- TaC (Fm-3m), interstitial W: r2SCAN meta-GGA (remark: not checked against measurements) impurity formation energy of W with μ_W = E_bulk(W) 11.63 eV